Calculated properties

BBrO3Pb2 (space group P321) / optB88-vdW / volume per atom 21 Å^3/atom
3R-indium monoselenide / PBEsol+D3 / volume per atom 28 Å^3/atom
AgGe2PdSr (space group F222) / MACE-MPA-0 (machine-learned potential) / volume per atom 21 Å^3/atom
LaP2RhRu (space group I-4m2) / r2SCAN meta-GGA / volume per atom 18 Å^3/atom